Computed values

Pt2AuSn4 (0001) surface in #166, 9.2 Å film; r²SCAN+rVV10+SOC (remark: doubtful: it includes the strain energy of another functional's geometry); surface energy: 1.08 J/m2
Ag2Zn2TeO6 in C2/m, (010) surface, 9.2 Å film; DFT (PBEsol); surface energy: 0.60 J/m2